At the DFT (r2SCAN) level, monoclinic La4SnGe3 (space group Cm) shows a minimum first-shell distance around Sn of 2.855 Å and a maximum first-shell Sn–neighbour separation r_max of 2.855 Å.
At the DFT (PBEsol) level, hexagonal MgSn5 (space group P-62m) (+1.5% strain applied along the [0001] axis) (remark: doubtful: the k-mesh, or the interpolation on it, may be too coarse) shows a minimum first-shell distance around Sn of 3.212 Å.